DFT results

orthorhombic VNbTi₂Si₈ (C222) by r2SCAN => electronic DOS in a window of about ±0.4 eV centered on the Fermi energy 0.295 states/eV per atom